DFT results

m-HfO2(-111) (bare, then O exchanged for 2 F, 0.8/nm²), recoil ejection of HfF from the surface, 22.75 eV recoil along the outward surface normal applied to HfF as a unit, bridging ligands included, 6 Hf-O and 2 F-Hf surface bonds, Hf 1.59 Å beneath the topmost atom, 1.31 nm² supercell, T = 0 K, single MD trajectory, fragment taken as the kicked atoms with any ligands carried along, less any that detached
functional: r²SCAN molecular dynamics
remark: may be off, as the trajectory didn't conserve energy well
restoring force acting on the outgoing fragment, t = 101.75 fs: 3.57 eV/Å
restoring force acting on the outgoing fragment, t = 127.65 fs: 0.74 eV/Å
restoring force acting on the outgoing fragment, t = 153.57 fs: 2.34 eV/Å
restoring force acting on the outgoing fragment, t = 183.97 fs: -0.25 eV/Å
restoring force acting on the outgoing fragment, t = 218.18 fs: -1.67 eV/Å
restoring force acting on the outgoing fragment, t = 256.99 fs: -0.79 eV/Å